First-principles data

When a freestanding (0001) thin film (t = 1.3 nm) of TaN (P-6m2) (thickness 9 atomic layers, two Ta-terminated surfaces, plus an ordered top-side O adlayer, areal density 6.7 at./nm², T = 300 K, I ∥ [11-20]) is calculated with PBEsol on rescaled r2SCAN geometries (remark: not checked against measurements; a slightly lower magnetic state may exist; for the clean film: functionals differ widely on its moments), the ratio to the clean film's ballistic conductance (along the same crystal direction) is 0.928.

We ran RPBE on rescaled r2SCAN geometries on a freestanding (111) thin film (t = 0.87 nm) of TiSi2 (Fddd) (a < b < c setting, 14 atomic layers, Si-terminated on both faces with the cut 0.28 Å above the next Si layer, ordered Cl adlayer of 4.4 atoms/nm² on the top face, 300 K, current along [1-10]) (remark: not checked against measurements; for the clean film: partly reconstructed from the ideal cut) and found that its ratio to the clean film's ballistic conductance (along the same crystal direction) is 0.854.

When a freestanding (001) thin film (t = 1.14 nm) of TaP (I41md) (asymmetric slab of 8 atomic layers, ordered F adlayer (9 atoms/nm²) on the Ta-terminated top surface, 300 K, transport along the lower-conductivity in-plane <100> direction) is calculated with PBEsol + non-self-consistent spin-orbit coupling on rescaled r2SCAN geometries (remark: not checked against measurements; for the clean film: functionals differ widely on its moments), the ratio to the clean film's ballistic conductance (along the same crystal direction) is 0.566.

We ran PBEsol on rescaled r2SCAN geometries on a freestanding (112) thin film (t = 0.66 nm) of NbP (I41md) (6 atomic planes, asymmetric terminations, Nb-terminated upper surface with an ordered array of 3.4 H adatoms per nm², 300 K, current parallel to [11-1]) (remark: not checked against measurements; for the clean film: functionals differ widely on its moments) and found that its ratio to the clean film's ballistic conductance (along the same crystal direction) is 0.605.